{"formula": "aqueous conversion of [RuF(OH)3(H2O)2] (octahedral, triplet) to [RuF(OH)3(H2O)] (trigonal bipyramidal, singlet)", "case": "any H2O consumed or released counted as liquid water", "xc": "r²SCAN-D4/SMD//B3LYP-D4 with no outer waters", "remark": "not checked against measurements", "ΔG° at 25 °C [kJ mol⁻¹]": 20.8}
{"formula": "aqueous conversion of [Zn(C5H7O2)(OH)(H2O)3] (octahedral, singlet, ligand bound by 2 carbonyl O) to [Zn(C5H7O2)(OH)(H2O)] (tetrahedral, singlet, ligand bound by 2 carbonyl O)", "case": "balanced by liquid water; ligand, in any protonation state: acetylacetonate", "xc": "ωB97M-V/SMD//B3LYP-D4 with no outer waters", "remark": "not checked against measurements", "ΔG° at 25 °C [kJ mol⁻¹]": -13.5}
{"formula": "aqueous conversion of [Mg(C6H4O2)(H2O)4] (octahedral, singlet, ligand bound by 2 phenolic O) to [Mg(C6H5O2)(OH)(H2O)3] (octahedral, singlet, ligand bound by 1 phenolic O and 1 phenolic OH, protonated at coordinated phenolic O)", "case": "balanced by liquid water; ligand, in any protonation state: catecholate", "xc": "LC-ωPBE-D3(BJ)/SMD//B3LYP-D4 with no outer waters", "remark": "not checked against measurements", "ΔG° at 25 °C [kJ mol⁻¹]": 21.9}
{"formula": "aqueous conversion of [Cu(C4H4NO2)(H2O)4]⁺ (square pyramidal, doublet, ligand bound by 1 amide N) to [Cu(C4H4NO2)(H2O)5]⁺ (octahedral, doublet, ligand bound by 1 amide N)", "case": "balanced by liquid water; ligand, in any protonation state: succinimidate", "xc": "LC-ωPBE-D3(BJ)/SMD//B3LYP-D4 with no outer waters", "remark": "not checked against measurements", "ΔG° at 25 °C [kJ mol⁻¹]": 8.9}
{"formula": "aqueous conversion of [Fe(C2O4)(H2O)4] (octahedral, quintet, ligand bound by 2 carboxyl O) to [Fe(C2O4)(H2O)5] (pentagonal bipyramidal, quintet, ligand bound by 2 carboxyl O)", "case": "balanced by liquid water; ligand, in any protonation state: oxalate", "xc": "ωB97M-V/SMD//B3LYP-D4 with no outer waters", "remark": "not checked against measurements", "ΔG° at 25 °C [kJ mol⁻¹]": 26.2}
{"formula": "aqueous conversion of [WO3F(OH)]²⁻ (distorted trigonal bipyramidal, singlet) to [WO3F(OH)(H2O)]²⁻ (octahedral, singlet)", "case": "any H2O consumed or released counted as liquid water", "xc": "PBE0-D3(BJ)/SMD//B3LYP-D4 with no outer waters", "remark": "not checked against measurements", "ΔG° at 25 °C [kJ mol⁻¹]": 25.1}
{"formula": "aqueous conversion of [In(H2NSO3)(H2O)5]²⁺ (octahedral, singlet, ligand bound by 1 amide N) to [In(H2NSO3)(H2O)6]²⁺ (pentagonal bipyramidal, singlet, ligand bound by 1 amide N)", "case": "balanced by liquid water; ligand, in any protonation state: sulfamate", "xc": "ωB97M-V/SMD//B3LYP-D4 with no outer waters", "remark": "not checked against measurements", "ΔG° at 25 °C [kJ mol⁻¹]": 18.3}
{"formula": "aqueous conversion of [Ru(C6H4O2)(H2O)4] (octahedral, singlet, ligand bound by 2 phenolic O) to [Ru(C6H5O2)(OH)(H2O)4] (octahedral, singlet, ligand bound by 1 phenolic O, protonated at phenolic O)", "case": "balanced by liquid water; ligand, in any protonation state: catecholate", "xc": "r²SCAN-D4/SMD//B3LYP-D4 with no outer waters", "remark": "not checked against measurements", "ΔG° at 25 °C [kJ mol⁻¹]": 32.0}
{"formula": "aqueous conversion of [Ce(NH3)(OH)(H2O)6]²⁺ (distorted square antiprismatic, doublet) to [Ce(NH3)(OH)(H2O)5]²⁺ (pentagonal bipyramidal, doublet)", "case": "any H2O consumed or released counted as liquid water", "xc": "ωB97M-V/SMD//B3LYP-D4 with no outer waters", "remark": "not checked against measurements", "ΔG° at 25 °C [kJ mol⁻¹]": 3.0}
{"formula": "aqueous conversion of [Sb(OH)4]⁻ (seesaw, singlet) to [SbO(OH)2]⁻ (trigonal pyramidal, singlet)", "case": "any H2O consumed or released counted as liquid water", "xc": "PBE0-D3(BJ)/SMD//B3LYP-D4 with no outer waters", "remark": "not checked against measurements", "ΔG° at 25 °C [kJ mol⁻¹]": 12.0}
{"formula": "aqueous conversion of [Co(CH2N5)2(H2O)4] (octahedral, quartet, ligand bound by 2 ring N) to [Co(CH2N5)2(H2O)3] (trigonal bipyramidal, quartet, ligand bound by 2 ring N)", "case": "balanced by liquid water; ligand, in any protonation state: 5-aminotetrazolate", "xc": "r²SCAN-D4/SMD//B3LYP-D4 with no outer waters", "remark": "not checked against measurements", "ΔG° at 25 °C [kJ mol⁻¹]": 12.9}
{"formula": "the aqueous conversion of [Cu(CH3O3S)(H2O)5]⁺ (octahedral, doublet, ligand bound by 1 sulfuryl O) to [Cu(CH3O3S)(H2O)4]⁺ (square pyramidal, doublet, ligand bound by 1 sulfuryl O)", "case": "balanced by liquid water; ligand, in any protonation state: methanesulfonate", "xc": "LC-ωPBE-D3(BJ)/SMD//B3LYP-D4 with no outer waters", "remark": "not checked against measurements", "ΔG° at 25 °C [kJ mol⁻¹]": -3.6}
{"formula": "aqueous conversion of [In(NH2OH)(OH)(H2O)4]²⁺ (octahedral, singlet, ligand bound by 1 O on N, protonated at amine N) to [In(NH2OH)(OH)(H2O)5]²⁺ (pentagonal bipyramidal, singlet, ligand bound by 1 amine N, protonated at O on N)", "case": "balanced by liquid water; ligand, in any protonation state: hydroxylamine", "xc": "PBE0-D3(BJ)/SMD//B3LYP-D4 with no outer waters", "remark": "not checked against measurements", "ΔG° at 25 °C [kJ mol⁻¹]": 29.4}
{"formula": "aqueous conversion of [Ni(C6H4O2)2(H2O)2]²⁻ (octahedral, triplet, ligand bound by 4 phenolic O) to [Ni(C6H4O2)2]²⁻ (square planar, singlet, ligand bound by 4 phenolic O)", "case": "balanced by liquid water; ligand, in any protonation state: catecholate", "xc": "ωB97M-V/SMD//B3LYP-D4 with no outer waters", "remark": "not checked against measurements", "ΔG° at 25 °C [kJ mol⁻¹]": 8.0}
{"formula": "aqueous conversion of [TiO(OH)4]²⁻ (distorted square pyramidal, singlet) to [TiO2(OH)2]²⁻ (tetrahedral, singlet)", "case": "any H2O consumed or released counted as liquid water", "xc": "ωB97M-V/SMD//B3LYP-D4 with no outer waters", "remark": "not checked against measurements", "ΔG° at 25 °C [kJ mol⁻¹]": 20.9}
{"formula": "the aqueous conversion of [Zn(C2O4)(H2O)4] (octahedral, singlet, ligand bound by 2 carboxyl O) to [Zn(C2O4)(H2O)3] (trigonal bipyramidal, singlet, ligand bound by 2 carboxyl O)", "case": "balanced by liquid water; ligand, in any protonation state: oxalate", "xc": "r²SCAN-D4/SMD//B3LYP-D4 with no outer waters", "remark": "not checked against measurements", "ΔG° at 25 °C [kJ mol⁻¹]": 4.0}
{"formula": "the aqueous conversion of [WO2(HPO4)(OH)2(H2O)]²⁻ (distorted octahedral, singlet, ligand bound by 1 phosphoryl O, protonated at phosphoryl O) to [WO3(H2PO4)(OH)]²⁻ (trigonal bipyramidal, singlet, ligand bound by 1 phosphoryl O, protonated at phosphoryl O ×2)", "case": "balanced by liquid water; ligand, in any protonation state: phosphate", "xc": "PBE0-D3(BJ)/SMD//B3LYP-D4 with no outer waters", "remark": "not checked against measurements", "ΔG° at 25 °C [kJ mol⁻¹]": -7.1}
{"formula": "aqueous conversion of [Ce(H3SiO4)(OH)(H2O)6]⁺ (square antiprismatic, doublet, ligand bound by 1 O, protonated at O ×3) to [Ce(H2SiO4)(H2O)7]⁺ (dodecahedral, doublet, ligand bound by 1 O, protonated at O ×2)", "case": "balanced by liquid water; ligand, in any protonation state: silicate", "xc": "PBE0-D3(BJ)/SMD//B3LYP-D4 with no outer waters", "remark": "not checked against measurements", "ΔG° at 25 °C [kJ mol⁻¹]": 20.5}
{"formula": "change from [NbO(OH)3(H2O)2] (distorted octahedron, spin multiplicity 1) to [NbO(OH)3(H2O)] (trigonal bipyramid, spin multiplicity 1) in aqueous medium", "case": "any H2O consumed or released counted as liquid water", "xc": "r²SCAN-D4/SMD//B3LYP-D4 with no outer waters", "remark": "not checked against measurements", "ΔG° at 25 °C [kJ mol⁻¹]": 1.4}
{"formula": "the aqueous conversion of [MoO2(C2H3O2)(OH)(H2O)2] (distorted octahedral, singlet, ligand bound by 1 carboxyl O) to [MoO2(C2H3O2)(OH)] (trigonal bipyramidal, singlet, ligand bound by 2 carboxyl O)", "case": "balanced by liquid water; ligand, in any protonation state: acetate", "xc": "PBE0-D3(BJ)/SMD//B3LYP-D4 with no outer waters", "remark": "not checked against measurements", "ΔG° at 25 °C [kJ mol⁻¹]": -7.2}
{"formula": "aqueous conversion of [Mn(C6H5O7)(H2O)4]⁻ (octahedral, sextet, ligand bound by 2 carboxyl O, protonated at alcohol O) to [Mn(C6H5O7)(H2O)3]⁻ (octahedral, sextet, ligand bound by 1 alcohol OH and 2 carboxyl O, protonated at coordinated alcohol O)", "case": "balanced by liquid water; ligand, in any protonation state: citrate", "xc": "LC-ωPBE-D3(BJ)/SMD//B3LYP-D4 with no outer waters", "remark": "not checked against measurements", "ΔG° at 25 °C [kJ mol⁻¹]": -28.6}
{"formula": "the aqueous conversion of [VO2(C3H4O4)(H2O)3]⁺ (distorted octahedral, singlet, ligand bound by 1 carboxyl O, protonated at carboxyl O ×2) to [VO(C3H4O4)(OH)2(H2O)]⁺ (octahedral, singlet, ligand bound by 2 carboxyl O, protonated at carboxyl O ×2)", "case": "balanced by liquid water; ligand, in any protonation state: malonate", "xc": "PBE0-D3(BJ)/SMD//B3LYP-D4 with no outer waters", "remark": "not checked against measurements", "ΔG° at 25 °C [kJ mol⁻¹]": -1.2}
{"formula": "aqueous conversion of [Hf(C2H4NO2)(OH)3(H2O)2] (distorted pentagonal bipyramidal, singlet, ligand bound by 1 O on N and 1 carbonyl O, protonated at amide N) to [Hf(C2H4NO2)(OH)3(H2O)] (octahedral, singlet, ligand bound by 1 O on N and 1 carbonyl O, protonated at amide N)", "case": "balanced by liquid water; ligand, in any protonation state: acetohydroxamate", "xc": "PBE0-D3(BJ)/SMD//B3LYP-D4 with no outer waters", "remark": "not checked against measurements", "ΔG° at 25 °C [kJ mol⁻¹]": -27.5}
{"formula": "aqueous conversion of [Fe(C3H4N2)(H2O)5]²⁺ (octahedral, quintet, ligand bound by 1 ring N, protonated at ring N) to [Fe(C3H4N2)(H2O)4]²⁺ (trigonal bipyramidal, quintet, ligand bound by 1 ring N, protonated at ring N)", "case": "balanced by liquid water; ligand, in any protonation state: imidazole", "xc": "ωB97M-V/SMD//B3LYP-D4 with no outer waters", "remark": "not checked against measurements", "ΔG° at 25 °C [kJ mol⁻¹]": 10.6}
{"formula": "aqueous conversion of [NbO(C2H4NO2)(OH)3]⁻ (distorted octahedral, singlet, ligand bound by 1 amine N and 1 carboxyl O) to [NbO2(C2H4NO2)(OH)]⁻ (trigonal bipyramidal, singlet, ligand bound by 1 amine N and 1 carboxyl O)", "case": "balanced by liquid water; ligand, in any protonation state: glycinate", "xc": "r²SCAN-D4/SMD//B3LYP-D4 with no outer waters", "remark": "not checked against measurements", "ΔG° at 25 °C [kJ mol⁻¹]": 13.3}
{"formula": "aqueous conversion of [In(C2H7NO)(H2O)4]³⁺ (octahedral, singlet, ligand bound by 1 alcohol OH and 1 amine N, protonated at coordinated alcohol O) to [In(C2H8NO)(OH)(H2O)4]³⁺ (octahedral, singlet, ligand bound by 1 alcohol OH, protonated at amine N and coordinated alcohol O)", "case": "balanced by liquid water; ligand, in any protonation state: ethanolamine", "xc": "LC-ωPBE-D3(BJ)/SMD//B3LYP-D4 with no outer waters", "remark": "not checked against measurements", "ΔG° at 25 °C [kJ mol⁻¹]": 8.8}
{"formula": "conversion of singlet octahedral [InF4(H2O)2]⁻ to singlet trigonal bipyramidal [InF4(H2O)]⁻ in aqueous solution", "case": "any H2O consumed or released counted as liquid water", "xc": "PBE0-D3(BJ)/SMD//B3LYP-D4 with no outer waters", "remark": "not checked against measurements", "ΔG° at 25 °C [kJ mol⁻¹]": 4.6}
{"formula": "aqueous conversion of [Pb(C6H4N3)(H2O)4]⁺ (square pyramidal, singlet, ligand bound by 1 ring N) to [Pb(C6H4N3)(H2O)6]⁺ (capped octahedral, singlet, ligand bound by 1 ring N)", "case": "balanced by liquid water; ligand, in any protonation state: benzotriazole", "xc": "ωB97M-V/SMD//B3LYP-D4 with 12 explicit outer waters and a learned potential's vibrations", "remark": "not checked against measurements; unsure by about 10 kJ/mol; a structure keeps a stray imaginary mode", "ΔG° at 25 °C [kJ mol⁻¹]": 5.0}
{"formula": "the aqueous conversion of [Fe(C6H5O7)(H2O)3] (octahedral, sextet, ligand bound by 1 alcohol O and 2 carboxyl O, protonated at carboxyl O) to [Fe(C6H6O7)(OH)(H2O)2] (octahedral, sextet, ligand bound by 1 alcohol OH and 2 carboxyl O, protonated at carboxyl O and coordinated alcohol O)", "case": "balanced by liquid water; ligand, in any protonation state: citrate", "xc": "LC-ωPBE-D3(BJ)/SMD//B3LYP-D4 with no outer waters", "remark": "not checked against measurements", "ΔG° at 25 °C [kJ mol⁻¹]": 16.4}
{"formula": "aqueous conversion of [Zn(CHO2)(H2O)5]⁺ (octahedral, singlet, ligand bound by 1 carboxyl O) to [Zn(CHO2)(H2O)4]⁺ (octahedral, singlet, ligand bound by 2 carboxyl O)", "case": "balanced by liquid water; ligand, in any protonation state: formate", "xc": "LC-ωPBE-D3(BJ)/SMD//B3LYP-D4 with no outer waters", "remark": "not checked against measurements", "ΔG° at 25 °C [kJ mol⁻¹]": 0.8}
{"formula": "aqueous conversion of [Ta(C3H2O4)(C3H3O4)(OH)2(H2O)] (distorted octahedral, singlet, ligand bound by 3 carboxyl O, protonated at carboxyl O) to [Ta(C3H2O4)(C3H3O4)(OH)2] (octahedral, singlet, ligand bound by 4 carboxyl O, protonated at carboxyl O)", "case": "balanced by liquid water; ligand, in any protonation state: malonate", "xc": "LC-ωPBE-D3(BJ)/SMD//B3LYP-D4 with no outer waters", "remark": "not checked against measurements", "ΔG° at 25 °C [kJ mol⁻¹]": -19.0}
{"formula": "the aqueous conversion of [In(C4H4O6)(OH)(H2O)2] (distorted octahedral, singlet, ligand bound by 1 alcohol OH and 2 carboxyl O, protonated at alcohol O and coordinated alcohol O) to [In(C4H4O6)(OH)(H2O)3] (octahedral, singlet, ligand bound by 1 alcohol OH and 1 carboxyl O, protonated at alcohol O and coordinated alcohol O)", "case": "balanced by liquid water; ligand, in any protonation state: L-tartrate", "xc": "r²SCAN-D4/SMD//B3LYP-D4 with no outer waters", "remark": "not checked against measurements", "ΔG° at 25 °C [kJ mol⁻¹]": 6.1}